r²SCAN+rVV10 run on tetragonal ordered AlSb₀.₅As₀.₅ (P4̄m2, tetragonal), Pb_Al, ordered phase of the alloy finished: Bader charge on Pb for defect charge state q = +1 = 0.43 e, Bader charge on Pb for defect charge state q = 0 = 0.43 e